{"compound": "ruthenium (0001) bearing a complete H adlayer in the fcc positions", "system": "surface Ru atom (bonded to H and 12 Ru; 2.1 Å below the adsorbate-free surface's top heavy atom; one of 3 alike) beside intact adsorbed SiH2(NEt2)2, coverage 0.63 per nm²", "method": "PBEsol ΔSCF on r²SCAN+rVV10 geometries", "remark": "its lab check passed, but had no case like this; at best metastable, as a reacted form is lower", "Ru 3d5/2 core-level binding energy (CLBE, Fermi-level reference, aligned to one measured peak) [eV]": 280.03, "Ru 3d5/2 chemical shift referenced to the substrate's own Ru 3d5/2 line [eV]": 0.04}
{"compound": "bare W(110) surface", "system": "Ru atom (bonded to 5 C, and to 2 W of the surface) of intact adsorbed tricarbonyl(1,3-cyclohexadiene)ruthenium, coverage 0.88 per nm²", "method": "PBEsol ΔSCF on r²SCAN+rVV10 geometries", "remark": "its lab check passed, but had no case like this; partly dissociated, with a bond stretched by over 18%; its calibration, in a metal, may not carry over; less sure for a transition metal in a compound", "Ru 3d5/2 core-level binding energy (CLBE, Fermi-level reference, aligned to one measured peak) [eV]": 280.14}